Computed values

CCSD(T)//ωB97X-D3(BJ) gives the gas-phase dissociative ionization e⁻ + Mg(OEt)2 → Mg(OEt) + OEt⁺ (rearranged) + 2 e⁻ (remark: not checked against measurements) a thermochemical threshold energy at 0 K of 10.47 eV.
B2GP-PLYP-D3(BJ)//ωB97X-D3(BJ) predicts that the gas-phase ion-pair formation e⁻ + SbCl2(SMe) → SbCl2⁻ + SMe⁺ (rearranged) + e⁻ (remark: not checked against measurements; a ground state's spin is unsure) has a thermochemical threshold energy at 0 K of 8.62 eV.
r2SCAN-D4//ωB97X-D3(BJ) gives the gas-phase dissociative ionization e⁻ + Ti(NMe2) → Ti + NMe2⁺ (rearranged) + 2 e⁻ (remark: not checked against measurements; a ground state's spin is unsure) a thermochemical threshold energy at 0 K of 9.46 eV.
PBE0-D3(BJ)//ωB97X-D3(BJ) gives the gas-phase dissociative electron attachment e⁻ + LaCl3(py) → LaCl3⁻ + pyridine (py: pyridine) (remark: not checked against measurements) a thermochemical threshold energy at 0 K of -0.08 eV.
CCSD(T)//ωB97X-D3(BJ) gives the gas-phase dissociative ionization e⁻ + SbMe2(NHtBu) → SbMe2⁺ + NHtBu + 2 e⁻ (remark: not checked against measurements) a thermochemical threshold energy at 0 K of 10.09 eV.
PBE0-D3(BJ)//ωB97X-D3(BJ) predicts that WCl₄(NiPr₂)⁻ formation by electron attachment to gas-phase WCl₅(NiPr₂) with loss of a neutral chlorine atom (remark: not checked against measurements) has a thermochemical threshold energy at 0 K of -0.71 eV.
ωB97M-V//ωB97X-D3(BJ) predicts that the gas-phase dissociative ionization e⁻ + MoCl4(thf)2 → MoCl4(thf)⁺ + THF + 2 e⁻ (thf: tetrahydrofuran) (remark: not checked against measurements; far from the other functionals) has a thermochemical threshold energy at 0 K of 9.00 eV.
ωB97M-V//ωB97X-D3(BJ) predicts that the gas-phase dissociative electron attachment e⁻ + WCl4(OiPr)2 → WCl3(OiPr)2⁻ + Cl (remark: not checked against measurements; far from the other functionals) has a thermochemical threshold energy at 0 K of -0.02 eV.
r2SCAN-D4//ωB97X-D3(BJ) predicts that the gas-phase dissociative ionization e⁻ + Sc(NMe2)2(OH) → Sc(NMe2)(OH) + NMe2⁺ (rearranged) + 2 e⁻ (remark: not checked against measurements) has a thermochemical threshold energy at 0 K of 9.50 eV.
PBE0-D3(BJ)//ωB97X-D3(BJ) predicts that the gas-phase dissociative ionization e⁻ + Pt(CO)2(py) → Pt(CO)(py)⁺ + CO + 2 e⁻ (py: pyridine) (remark: not checked against measurements) has a thermochemical threshold energy at 0 K of 8.22 eV.
r2SCAN-D4//ωB97X-D3(BJ) gives the gas-phase ion-pair formation e⁻ + Ni(Me-amd)2 → Ni(Me-amd)⁺ + Me-amd⁻ + e⁻ (Me-amd: N,N'-dimethylacetamidinato) (remark: not checked against measurements) a thermochemical threshold energy at 0 K of 8.36 eV.
PBE0-D3(BJ)//ωB97X-D3(BJ) predicts that the gas-phase dissociative ionization e⁻ + InCl2(iPr-amd) → InCl2 + iPr-amd⁺ (rearranged) + 2 e⁻ (iPr-amd: N,N'-diisopropylacetamidinato) (remark: not checked against measurements) has a thermochemical threshold energy at 0 K of 9.11 eV.
CCSD(T)//ωB97X-D3(BJ) gives the gas-phase ion-pair formation e⁻ + TiCl3(NSi2H6) → TiCl3⁻ + NSi2H6⁺ (rearranged) + e⁻ (remark: not checked against measurements; some of this molecule's thresholds have a large triples correction) a thermochemical threshold energy at 0 K of 7.86 eV.
r2SCAN-D4//ωB97X-D3(BJ) gives the gas-phase dissociative ionization e⁻ + MnCp(CO)(N2) → Mn(CO)(N2)⁺ + Cp + 2 e⁻ (remark: not checked against measurements; a ground state's spin is unsure) a thermochemical threshold energy at 0 K of 10.33 eV.
CCSD(T)//ωB97X-D3(BJ) gives the gas-phase dipolar dissociation SnCl₃(OSiH₃) + e⁻ → SnCl₃⁻ + SiH₃O⁺ (rearranged) + e⁻ (remark: not checked against measurements) a thermochemical threshold energy at 0 K of 6.00 eV.
CCSD(T)//ωB97X-D3(BJ) gives the gas-phase dissociative ionization e⁻ + MnH(CO)4 → Mn(CO)4⁺ + H + 2 e⁻ (remark: not checked against measurements; some of this molecule's thresholds have a large triples correction; a ground state's spin is unsure) a thermochemical threshold energy at 0 K of 10.11 eV.